DFT results

compound, case, functional, remark, areal density of contacts from the film's Zr to the electrode's Al [per nm²], shortest length of contacts from the film's Zr to the electrode's Al [Å], mean length of contacts from the film's Zr to the electrode's Al [Å], areal density of contacts from the film's Hf to the electrode's Al [per nm²], shortest length of contacts from the film's Hf to the electrode's Al [Å], mean length of contacts from the film's Hf to the electrode's Al [Å]
short-circuited RuAl(110)/Hf₀.₅Zr₀.₅O₂(001)/RuAl(110) capacitor with a ferroelectric Pca2_1 film, "8 cation planes thick, ordered alloy, CsCl-type RuAl strained to fit the film, abrupt single-domain model, polarization counted from cubic fluorite, with 1/2 H added for each outermost cation at its top interface, polarized toward the top interface, at the interface that the polarization points away from", r2SCAN+rVV10, not checked against measurements, 2.5, 2.97, 2.99, 5.0, 3.08, 3.24